With r2SCAN, we obtain for Ba2LaC10O3 (Pmm2) an area-weighted mean surface energy from the Wulff construction of 0.60 J m-2, an area fraction of the dominant facet family in the Wulff shape of 73 %, a degree of flatness of the equilibrium particle shape of 7.2, an elongation of the Wulff polyhedron of 1.12, an ECS sphericity of 0.52 and a formation energy of a 5-nanometer particle of -0.996 eV atom⁻¹.
With r2SCAN+rVV10, we obtain for Mg3Zn12GeF32 (C2) a density ρ of 4.72 g cm⁻³ and an energy relative to the most stable decomposition products of 26 meV atom⁻¹.
Calculations on ZnBeTe2 (P-4m2) with r2SCAN yield a V/N of 26 Å^3/atom.
Calculations on Ba3Sc8In3S16 (R-3m) with r2SCAN+rVV10 yield a K0 of 52 GPa.
With r2SCAN+U+rVV10, we obtain for Ca5Mg4V6O24 (I4122) a K0 of 106 GPa.
Calculations on Co2ZrGe (P63/mmc) with r2SCAN yield a lowest antisite pair formation energy of 1.33 eV.
Calculations on CuMg8Hg2MoTe12 (P1) with HSE06 yield a calculated band gap of 1.0 eV.
With r2SCAN, we obtain for Zr32C31 (Pm-3m) a modulus of rigidity (G) of 169 GPa and an E of 404 GPa.
With r2SCAN+U, we obtain for Ra2MnO3 (Pnma) an E_f of -2.4 eV atom⁻¹.
With r2SCAN, we obtain for TiCuSi (I4/mmm) an E_f of -0.6 eV atom⁻¹.
With r2SCAN+rVV10, we obtain for Cd3SnSF6 (R3m) an E_f of -2.1 eV atom⁻¹.
With r2SCAN, we obtain for the (10-17) surface of MgSn(BO3)2 (R-3) an E_surf of 1.1 J m-2.